Simulation summary

formula  symmetry  case  expt.  method  result
LiVF3  R3c  -  -  r2SCAN+U  MFP above which phonons contribute half of κ_L at 300 K from the Boltzmann transport equation with r²SCAN+U 11.1 nm; 4-phonon to total scattering rate ratio τ_4ph⁻¹/τ_tot⁻¹ for heat-carrying modes (phonon BTE, r2SCAN+U, 300 K) 25.0 %
Ge3TeSe2  P3m1  -  -  HSE06  theoretical smallest direct band-gap energy E_g,dir 0.82 eV
BaBi2O6  P-31m  -  optical gap 1.93 eV (diffuse reflectance)  PBE0  theoretical smallest direct band-gap energy E_g,dir 3.72 eV; theoretical band gap in the presence of spin-orbit coupling 3.71 eV; crystal density 6.94 g cm⁻³; energy relative to competing phases -11 meV/atom
brunogeierite (Fe2GeO4)  -  -  -  r2SCAN+U  shear modulus of elasticity 65 GPa; elastic modulus 174 GPa
Pd5Al2  Ibam  -  -  r2SCAN  crystal density 9.44 g cm⁻³; energy relative to competing phases 36 meV/atom; E_coh 4.65 eV atom⁻¹; D(E_F) 0.32 per eV per atom
RbKTe  P4/nmm  (001)-oriented surface  -  r2SCAN+rVV10  ionization energy 3.43 eV
TiSn2O6  P42/mnm  -  -  Boltzmann equation in r2SCAN  off-diagonal fraction κ_OD/κ_L at 300 K (BTE, r2SCAN) 2.84 %; lattice thermal conductivity anisotropy ratio κ_max/κ_min at 300 K (BTE, r2SCAN) 1.20; minimum over directions of the lattice thermal conductivity κ_l at 300 K from r2SCAN Boltzmann transport 17.64 W/(m K); ⟨Γ/ω⟩ (phonon BTE, r2SCAN, 300 K) 1.43 %; κ_l,avg (300 K, phonon BTE, r2SCAN) 18.79 W/(m K); r2SCAN orientationally averaged lattice thermal conductivity κ_lat for 20 nm grains at 300 K 6.33 W/(m K)
Sc4BS3  Cmmm  -  -  r2SCAN  shear modulus of elasticity 75 GPa; elastic modulus 182 GPa
HoZnIn5  P4/mmm  -  -  r2SCAN+rVV10  E_form -0.25 eV atom⁻¹
AgZn2InTe4  I-42m  -  -  HSE06+D3  theoretical VBM–CBM gap 1.66 eV
Mg2ZnBN3  P63/mmc  -  -  Boltzmann equation in r2SCAN  off-diagonal fraction κ_OD/κ_L at 300 K (BTE, r2SCAN) 0.61 %; lattice thermal conductivity anisotropy ratio κ_max/κ_min at 300 K (BTE, r2SCAN) 2.22; minimum over directions of the lattice thermal conductivity κ_l at 300 K from r2SCAN Boltzmann transport 17.55 W/(m K); ⟨Γ/ω⟩ (phonon BTE, r2SCAN, 300 K) 0.57 %; κ_l,avg (300 K, phonon BTE, r2SCAN) 31.78 W/(m K)
Rb2S3  Cmc21  -  -  r2SCAN, of the electrons alone, at long wavelengths  Δn 0.309; refractive index 1.913
trigonal Mg3Sb2  -  temperature: 900, bands: hse06, carriers: holes, doping: 19  -  AMSET without the carriers' screening of phonons (r2SCAN's bands fitted to HSE06's, with spin-orbit coupling)  thermoelectric power from AMSET for 10¹⁹ holes/cm³ at 900 K 213 μV/K; peak thermoelectric power factor (PF) for holes calculated with AMSET at 900 K 8.1 μW/(cm K²); maximum p-type power factor along the best axis at 900 K from AMSET 11.0 μW/(cm K²); ratio of the maximum p-type power factor along the best axis to the worst-axis power factor at the same carrier concentration (AMSET, 900 K) 2.4; ZT_max (p-type, T = 900 K, κ_ph assumed) 0.44
Sc3AsTe3  I4132  -  -  r2SCAN  crystal density 5.22 g cm⁻³; energy relative to competing phases 22 meV/atom; E_coh 4.57 eV atom⁻¹; D(E_F) 0.05 per eV per atom
ordered AlSe0.75S0.25  P63mc  -  -  r2SCAN+rVV10  E_form -0.86 eV atom⁻¹
HfTa3C2  P-3m1  -  -  r2SCAN  photon-energy span of the hyperbolic band 0.00 eV; chroma C* 4; CIE L* 74; a* 3; CIE b* 2; minimum plasma frequency over polarization directions 3.04 eV